Cr1 Hf3 N4 [R$\bar{3}$m, no. 166] was studied in DFT-PBEsol, where its density of states within about 0.2 eV of the Fermi level equals 0.264 states/eV per atom, its spin polarisation near the Fermi level equals -25.98 % and its largest spin moment on one atom equals 1.915 μB.
Within DFT-r2SCAN, Al1 Cu1 S1 Te1 [Ama2, no. 40] is found to have a density of 4.587 g/cm³, a mean distance to the nearest neighbour of 2.381 Å, a lattice constant a of 8.051 Å, a lattice constant b of 8.039 Å and a lattice constant c of 11.20 Å.
Within MS0, Co3 Ir3 W2 [P$\bar{6}$m2, no. 187] is found to have a net moment of 0.47 μB per atom.
Hf1 S3 Se3 Zr2 [R3, no. 146] was studied in DFT (LDA), where its volume equals 22.1 Å³ per atom.